Simulation summary

Calculations on triclinic Lu3In3Se2S4 (#1) with GGA-PBEsol yield a density of 6.510 g/cm3, an avg. NN distance r_NN of 2.761 angstrom, a lattice parameter along the a axis of 6.676 angstrom, a lattice constant b of 6.680 angstrom, a cell parameter along the c axis of 7.937 angstrom and a mean Lu-site bond distance (CN = 6) of 2.702 angstrom.
With r²SCAN, we obtain for trigonal PtGe4 (#152) a density of 8.964 g/cm3, an avg. NN distance r_NN of 2.567 angstrom, a lattice parameter along the a axis of 6.309 angstrom, a cell parameter along the c axis of 7.828 angstrom and a mean Pt-site bond distance (CN = 8) of 2.617 angstrom.